L12 Pd3Pt [#221], -2% biaxial strain in the (001) plane by hybrid DFT (HSE06) => frequency of the lowest Γ-point optical mode (negative values denote imaginary frequencies) 127.8 cm^-1
GaB4P4Sb [#44] by DFT (r2SCAN) => compression modulus 132 GPa
Co3Fe2Si [#164] by PBEsol+SOC => average DOS within approximately ±0.2 eV of the Fermi level 0.923 states/eV per atom, maximum local spin moment 2.751 Bohr magnetons, largest absolute orbital contribution to an atom's magnetic moment 0.063 Bohr magnetons
PbSbNO2 [#46] by MACE-MPA-0+D3(BJ) (machine-learned potential) => formation energy from the elements -0.72 eV per atom
Zn6GeO8 [#225] by r²SCAN+D3(BJ)-ATM => calculated bandgap energy 2.00 eV
Co4GaAlSn2 [Pmmm] by DFT (PBEsol) (remark: doubtful: two programs disagree under PBEsol) => formation energy referenced to the Pmmm phases of Co4GaAl3 and Co4GaSn3 22.96 meV per atom
GaLi3 [#225] by DFT (PBEsol) => frequency of the lowest Γ-point optical mode (negative values denote imaginary frequencies) 207.6 cm^-1
TaLaBa2O6 [#12], at 10 GPa by PET-MAD-S 1.6 (machine-learned potential) => frequency of the lowest Γ-point optical mode (negative values denote imaginary frequencies) 64.19 cm^-1